Computed values

Mg3Zn5Te8 in Pmm2, No. 25, Pmm2 ordering, 58% unlike pairs by PET-MAD-S 1.6 (machine-learned potential) -> energy per atom referenced to the Pmm2-ordered phase with 54% unlike pairs -1.627 meV atom⁻¹